DFT-r2SCAN run on tetragonal GaCu3Se4 in #121 finished: N_3d(EF) of Cu in states/(eV·Cu atom) = 0.70, N_4s(EF) of Ga in states/(eV·Ga atom) = 0.015, N_4p(EF) of Ga in states/(eV·Ga atom) = 0.065, N_4p(EF) of Se in states/(eV·Se atom) = 0.81
DFT-r2SCAN run on orthorhombic Al3CuNb12 in #47 finished: N_4d(EF) of Nb in states/(eV·Nb atom) = 1.31, N_3d(EF) of Cu in states/(eV·Cu atom) = 0.29, N_3p(EF) of Al in states/(eV·Al atom) = 0.34